First-principles data

| Crystal | Symmetry | Theory | Energy of formation [eV per atom] |
|---|---|---|---|
| SrMgN2 | P63/mmc, No. 194 | r²SCAN | -0.45 |